{"compound": "W₄MoN₅", "space_group": "P6̄m2, #187", "system": "uniaxial strain ε = +2% along [0001]", "method": "DFT (PBEsol)", "mean transverse normal strain [%]": -0.580}
{"compound": "Hf₃ZrO₈", "space_group": "I4̄2m, #121", "system": "uniaxial strain ε = -2% along [001]", "method": "DFT (PBEsol)", "mean transverse normal strain [%]": 0.234}
{"compound": "Co₅Pd", "space_group": "P3̄m1, #164", "system": "uniaxial strain ε = -0.8% along [11̄00]", "method": "DFT (PBEsol)", "mean transverse normal strain [%]": 0.241}
{"compound": "ScInB₂O₆", "space_group": "R3̄, #148", "system": "uniaxial strain ε = -2.4% along [11̄00]", "method": "DFT (PBEsol)", "mean transverse normal strain [%]": 0.874}
{"compound": "YInN₂", "space_group": "P4/nmm, #129", "system": "uniaxial strain ε = +1.6% along [110]", "method": "DFT (PBE)", "mean transverse normal strain [%]": -0.384}
{"compound": "CuS", "space_group": "P4₂/mmc, #131", "system": "uniaxial strain ε = -1.6% along [100]", "method": "DFT (PBEsol)", "remark": "doubtful", "mean transverse normal strain [%]": 0.347}
{"compound": "MgCd₃O₄", "space_group": "P3m1, #156", "system": "uniaxial strain ε = +1% along [0001]", "method": "DFT (LDA)", "mean transverse normal strain [%]": -0.454}
{"compound": "MgZn₄S₅", "space_group": "R3m, #160", "system": "uniaxial strain ε = -1.2% along [112̄0]", "method": "DFT (r2SCAN)", "mean transverse normal strain [%]": 0.347}
{"compound": "MnAuAl4", "space_group": "I422", "system": "+1.5% uniaxial strain along [001]", "method": "DFT (PBE)", "mean transverse normal strain [%]": -0.604}
{"compound": "TiO2", "space_group": "P3121", "system": "+1.5% uniaxial strain along [0001]", "method": "DFT (PBE)", "mean transverse normal strain [%]": -0.646}
{"compound": "wurtzite ZnS", "space_group": "P63mc", "system": "+1.6% uniaxial strain along [11-20]", "method": "DFT (PBEsol)", "mean transverse normal strain [%]": -0.480}
{"compound": "Cs₂AgGaCl₆", "space_group": "P3̄m1, #164", "system": "uniaxial strain ε = +2.4% along [0001]", "method": "DFT (PBE)", "mean transverse normal strain [%]": -0.072}